Simulation summary

We ran HSE06 hybrid DFT on C2 Hf2 Mo1 N1 in Imm2 and found that its calculated E_gap is 0.0 eV. When a 2D sheet of B2 C8 Cu1 N8 in C2/m (1 ML) is calculated with rVV10, the ionisation energy is 8.9 eV. When In1 Pt2 Y2 in P4/mbm is calculated with HSE06 hybrid DFT (remark: doubtful: it includes the strain energy of another functional's geometry), the enthalpy of formation is -1.2 eV/atom. When Ca1 F4 Mg1(010) surface in C2/c (film thickness 10.8 Å) is calculated with HISS, the calculated E_gap is 10.0 eV. We ran r²SCAN+rVV10 on K1 Te1(11-20) surface in P63/mmc (film thickness 13.9 Å) and found that its surface formation energy is 0.3 J m⁻². When a neutral Zn vacancy in HgZnSTe in I212121 (32-atom cell) is calculated with HISS, the calculated max. energy gap near EF is 1.747 eV and the calculated HOMO-LUMO energy gap ΔEHL is 1.747 eV. We ran HSE06 hybrid DFT on Cr substituting for Ag in AgAlTe2 in I-42d (1 in 8) and found that its a is 6.386 Å, its length of lattice vector c is 12.08 Å, its avg. dopant–NN distance (4 neighbors) is 2.792 Å and its volume change per atom is -0.091 %. We ran rev-vdW-DF2 on an antimony-on-tellurium substitution (Sb_Te) (site 4 of 5) in Hf1 Se1 Te1 in Cm (substitution level 1/10) and found that its electronic density of states near the Fermi level (within about 0.4 eV) is 0.238 states/eV per atom. When a neutral Pd vacancy (next to 10 Au and 2 Pd) in Pd3Au7 in C2/m (30-atom cell, Au-rich) is calculated with r2SCAN meta-GGA, the formation energy is 0.6 eV. We ran WC on Hg2 S3 Zn1(010) surface in Cmc21 (film thickness 7.0 Å) (remark: doubtful: it includes the strain energy of another functional's geometry) and found that its surface formation energy is 0.3 J m⁻². We ran DFT (PBEsol) on a neutral missing oxygen atom (v_O) (3-fold site) in C1 O3 Sr1 in Imm2 (supercell size: 30 atoms, reference: pure elements) and found that its formation energy is 4.7 eV. We ran HISS on Bi2 Cs1 F7(100) surface in Cmmm (film thickness 3.6 Å) and found that its electron affinity (EA) is 2.3 eV. When a neutral interstitial oxygen atom (O_i) in Al1 Mo14 W1 in P4/mmm (supercell size: 32 atoms, reference: pure elements) is calculated with r2SCAN meta-GGA, the formation energy is -1.9 eV. When the (001) surface of Ni4AgS8 in F-43m (4.8 Å film) is calculated with PBEsol+DMFT, the maximum PM-phase persistent d-shell moment is 0.098 μB, the instantaneous d-shell moment (maximum over sites) is 1.112 μB and the m*/m_band is 1.197. We ran DFT (PBEsol) on Sn substituting for Al in LaRhAl4Si2 in P4/mmm (1 in 16) and found that its electronic density of states near the Fermi level (within about 0.4 eV) is 0.317 states/eV per atom. When Fe3 Ni2 Pt4 in C2/m is calculated with r2SCAN meta-GGA, the volume is 13 Å³/atom.